{"formula": "cubic silicon", "sg": "Fd-3m", "case": "decohesion at a (111) layer of arsenic atoms substituting for silicon, 1 As per primitive in-plane unit cell (planar density 7.8 × 10¹⁴ cm⁻²), electrically neutral cell, fracture plane between layers originally 2.36 Å apart", "xc": "r2SCAN meta-GGA", "remark": "the guests' form in the crystal is probably only metastable; on a k-mesh that may miss the band edges", "theoretical Eg (rigid opening δ = 0.25 Å) [eV]": 0.00, "theoretical Eg (rigid opening δ = 0.45 Å) [eV]": 0.00, "theoretical Eg (rigid opening δ = 0.65 Å) [eV]": 0.00, "theoretical Eg (rigid opening δ = 0.9 Å) [eV]": 0.00, "theoretical Eg (rigid opening δ = 1.4 Å) [eV]": 0.00, "theoretical Eg (rigid opening δ = 2.2 Å) [eV]": 0.50}